DFT results

Q: What does r2SCAN give for Au3InAl [P21/m, No. 11]?
A: The Au 5d partial density of states at the Fermi level per eV per Au atom is 0.071, the In 5s partial density of states at the Fermi level per eV per In atom is 0.14, the In 5p partial density of states at the Fermi level per eV per In atom is 0.28 and the Al 3p partial density of states at the Fermi level per eV per Al atom is 0.24.

Task: estimate the r2SCAN result for Rh2CuInB [P4/mmm, No. 123].
Answer: modulus of elasticity in shear 69.1 GPa, elastic modulus (E) 185 GPa, lateral contraction ratio ν 0.34, density 9.72 g/cm3, bulk modulus 188 GPa and universal anisotropy index A^U 2.4